DFT results

Ba2HfOsO6 (Fm-3m) by GGA-PBEsol -> site magnetic moment (max.) 0.91 Bohr magnetons, μ_0M_s 0.17 T, absolute DOS spin polarization at EF 87 %, energy gain of the FM state over the most stable alternative spin configuration 20 meV per magnetic atom
orthorhombic La3Fe2Sb6 (Cmme) by r²SCAN -> site magnetic moment (max.) 3.07 Bohr magnetons, μ_0M_s 0.00 T, absolute DOS spin polarization at EF 0.00 %, energy gain of the FM state over the most stable alternative spin configuration -18 meV per magnetic atom
trigonal ThMnAs2 (P-3m1) by r²SCAN -> site magnetic moment (max.) 4.34 Bohr magnetons, μ_0M_s 0.00 T, absolute DOS spin polarization at EF 0.00 %, energy gain of the FM state over the most stable alternative spin configuration -11 meV per magnetic atom
monoclinic CrSb2O6 (C2/c) by r2SCAN+U -> site magnetic moment (max.) 2.42 Bohr magnetons, μ_0M_s 0.00 T, energy gain of the FM state over the most stable alternative spin configuration -2 meV per magnetic atom
CsIr3O6 (P63/m) by r²SCAN (remark: the magnetic order is undecided) -> site magnetic moment (max.) 0.11 Bohr magnetons, μ_0M_s 0.04 T, absolute DOS spin polarization at EF 34 %, energy gain of the FM state over the most stable alternative spin configuration 0.0 meV per magnetic atom
Ti3Fe3Al2 (R-3m) by r²SCAN -> site magnetic moment (max.) 2.50 Bohr magnetons, μ_0M_s 0.35 T, absolute DOS spin polarization at EF 0.00 %, energy gain of the FM state over the most stable alternative spin configuration 17 meV per magnetic atom
hexagonal Ni21In14Sn5Sb2 (P6/mmm) by r²SCAN (remark: the magnetic order is undecided) -> site magnetic moment (max.) 0.12 Bohr magnetons, μ_0M_s 0.02 T, absolute DOS spin polarization at EF 6 %, energy gain of the FM state over the most stable alternative spin configuration 1 meV per magnetic atom
KTi4GeO2Te2 (P4mm) by r²SCAN -> site magnetic moment (max.) 0.63 Bohr magnetons, μ_0M_s 0.04 T, absolute DOS spin polarization at EF 19 %, energy gain of the FM state over the most stable alternative spin configuration -35 meV per magnetic atom
Co5NiGeSi (Pmmn) by r²SCAN -> site magnetic moment (max.) 1.71 Bohr magnetons, μ_0M_s 1.00 T, absolute DOS spin polarization at EF 46 %, energy gain of the FM state over the most stable alternative spin configuration 60 meV per magnetic atom
cubic YV31C32 (Pm-3m) by r²SCAN -> site magnetic moment (max.) 0.32 Bohr magnetons, μ_0M_s 0.01 T, absolute DOS spin polarization at EF 2 %
hexagonal Sc3Al (P6_3/mmc) by r²SCAN -> site magnetic moment (max.) 0.38 Bohr magnetons, μ_0M_s 0.22 T, absolute DOS spin polarization at EF 51 %, energy gain of the FM state over the most stable alternative spin configuration 7 meV per magnetic atom
orthorhombic Cs20ReAs3S16F8 (Amm2) by r²SCAN (remark: the magnetic order is undecided) -> site magnetic moment (max.) 0.90 Bohr magnetons, μ_0M_s 0.01 T, energy gain of the FM state over the most stable alternative spin configuration 0.0 meV per magnetic atom
Mn3Ir7Si6 (R-3m) by r²SCAN (remark: the magnetic order is undecided) -> site magnetic moment (max.) 3.90 Bohr magnetons, μ_0M_s 0.60 T, absolute DOS spin polarization at EF 37 %, energy gain of the FM state over the most stable alternative spin configuration 4 meV per magnetic atom
orthorhombic RbV4O10 (Immm) by r²SCAN (remark: the magnetic order is undecided) -> site magnetic moment (max.) 0.21 Bohr magnetons, μ_0M_s 0.04 T, absolute DOS spin polarization at EF 100 %, energy gain of the FM state over the most stable alternative spin configuration 0.0 meV per magnetic atom
rhombohedral Sr2La2Bi3 (R-3m) by r2SCAN+rVV10 (remark: the magnetic order is undecided) -> site magnetic moment (max.) 0.05 Bohr magnetons, μ_0M_s 0.04 T, absolute DOS spin polarization at EF 74 %
cubic HfFeSn (F-43m) by r²SCAN -> site magnetic moment (max.) 2.04 Bohr magnetons, μ_0M_s 0.35 T, absolute DOS spin polarization at EF 28 %, energy gain of the FM state over the most stable alternative spin configuration 23 meV per magnetic atom
CrAlSi (Fdd2) by r²SCAN -> site magnetic moment (max.) 1.14 Bohr magnetons, μ_0M_s 0.31 T, absolute DOS spin polarization at EF 100 %, energy gain of the FM state over the most stable alternative spin configuration 33 meV per magnetic atom
triclinic Ag8MnIn7Te12Se3I (P1) by r2SCAN+rVV10 -> site magnetic moment (max.) 4.24 Bohr magnetons, energy gain of the FM state over the most stable alternative spin configuration -4 meV per magnetic atom
CaYbNi4 (F-43m) by r²SCAN -> site magnetic moment (max.) 0.28 Bohr magnetons, μ_0M_s 0.14 T, absolute DOS spin polarization at EF 43 %, energy gain of the FM state over the most stable alternative spin configuration 5 meV per magnetic atom
FeSc15O24 (R-3) by r²SCAN (remark: the magnetic order is undecided) -> site magnetic moment (max.) 3.97 Bohr magnetons, μ_0M_s 0.12 T, energy gain of the FM state over the most stable alternative spin configuration 0.0 meV per magnetic atom
triclinic Ni5OF8 (P-1) by r2SCAN+U -> site magnetic moment (max.) 1.75 Bohr magnetons, μ_0M_s 0.00 T, energy gain of the FM state over the most stable alternative spin configuration -17 meV per magnetic atom
monoclinic Ba3IrO6 (P2_1/c) by r²SCAN -> site magnetic moment (max.) 1.19 Bohr magnetons, μ_0M_s 0.00 T, energy gain of the FM state over the most stable alternative spin configuration -24 meV per magnetic atom
monoclinic MnW7Se15Br (Cm) by r2SCAN+rVV10 (remark: the magnetic order is undecided) -> site magnetic moment (max.) 2.92 Bohr magnetons, μ_0M_s 0.05 T, energy gain of the FM state over the most stable alternative spin configuration 0.0 meV per magnetic atom
monoclinic Ca8Ni15AlO24(O2)8 (Pm) by r2SCAN+U -> site magnetic moment (max.) 0.98 Bohr magnetons, μ_0M_s 0.01 T, energy gain of the FM state over the most stable alternative spin configuration -11 meV per magnetic atom